Computed values

| formula | system | functional | eQV_zz/h (⁶⁷Zn) [MHz] | η_EFG | net unpaired spin inside the atomic Voronoi polyhedron [electrons] | net s-electron spin within the atom's projector augmented-wave sphere [electrons] | PAW-sphere p spin population of the atom [electrons] | integrated d spin density inside the atomic PAW sphere [electrons] |
|---|---|---|---|---|---|---|---|---|
| zincite (ZnO) | complex of a lithium substitutional on zinc and a lithium substitutional on zinc (Li_Zn–Li_Zn), charge -1, spin 1/2, about C1 symmetry, nucleus: Zn with 4 O at 1.95 to 1.98 Å, 1.98 Å from the atom with the most spin | HSE06 | 11.3 | 0.34 | 0.006 | -0.005 | -0.007 | 0.018 |